Simulation summary

K₂BaO₂ (P-3m1) by DFT-HSE06 -> calculated band-gap energy 3.63 eV
CaHg₂ZnTe₄ (I-42m) by r2SCAN+rVV10 -> magnetic moment 0.00 μ_B/atom
CrC₁₆S₇F₄₈ (Cm) by r2SCAN+rVV10 -> mass per unit volume 2.44 g/cm3
CaTbScO₄ (P2₁2₁2₁) by DFT-r2SCAN -> cell volume per atom 13.5 Å³/atom